Calculated properties

Sb₃Te₂S (P3̄m1), point defect V(Te)⁰ (site 1 of 2), 48-atom cell by B3LYP → theoretical widest gap near the Fermi level 0.241 eV, theoretical gap between filled and empty levels 0.241 eV